Calculated properties

[r2SCAN on HSE06 geometries] beta-Ga2O3 (space group C2/m), Sr on Ga's site, charge 0, spin 1/2, on the Ga site with 6 O at a mean 2.00 Å, about C1 symmetry, nucleus: Ga with 4 O at 1.82 to 1.86 Å, 2.92 Å from the atom with the most spin (remark: a lower, rearranged state exists; the isotropic part lacks core polarization; in a test radical the isotropic part was over 25% off the all-electron value): A_iso(⁶⁹Ga) = -38.5 MHz, dipolar hyperfine coupling T(⁶⁹Ga) (A∥ = A_iso + 2T) = -0.81 MHz
[HSE] wurtzite GaN (space group P63mc), As on N's site next to Mn on Ga's site, charge +1, spin 3/2, about Cs symmetry, nucleus: Ga with 4 N at 1.92 to 1.98 Å, 2.88 Å from the atom with the most spin (remark: the isotropic part lacks core polarization): A_iso(⁶⁹Ga) = 17.7 MHz, dipolar hyperfine coupling T(⁶⁹Ga) (A∥ = A_iso + 2T) = 0.99 MHz
[HSE] zincblende gallium monoarsenide, substitutional iridium impurity at the gallium site (IrGa), charge 0, spin 1, about Cs symmetry, nucleus: Ga with 4 As at 2.45 Å, 4.05 Å from the atom with the most spin, mean of 2 alike (remark: the ground state is unsure; the isotropic part lacks core polarization): A_iso(⁶⁹Ga) = 45.9 MHz, dipolar hyperfine coupling T(⁶⁹Ga) (A∥ = A_iso + 2T) = 3.49 MHz